DFT results

Q: What does PET-OMat-S (machine-learned potential) give for InGaZnO4 (R3m) (-0.75% uniaxial strain along [1-100])?
A: The strain energy is 0.335 meV per atom and the uniaxial stress (tension positive) is -1.150 GPa.

Task: estimate the r²SCAN result for Na2CuAsS4 (I-42m).
Answer: orientationally averaged effective hole mass (harmonic average) 2.190 m_0

Q: What does GGA-PBEsol give for Ta2TiSi2C5 (P3m1)?
A: The mean atomic volume is 12.2 Å3/atom.

Q: What does GGA-PBEsol give for In3AlP3As (Amm2)?
A: The ΔE$_{f}$ is -0.28 eV per atom.